First-principles data

compound	space group	case	theory	CQ(⁶⁷Zn) [MHz]	EFG asymmetry parameter η	integrated spin magnetization in the atom's Voronoi volume [electrons]
wurtzite ZnO	P63mc	Cu on Zn's site next to a vacancy of Zn, charge -2, spin 1/2, about Cs symmetry, nucleus: Zn with 4 O at 1.94 to 1.97 Å, 3.29 Å from the atom with the most spin	HSE06 hybrid DFT	-1.49	0.07	0.000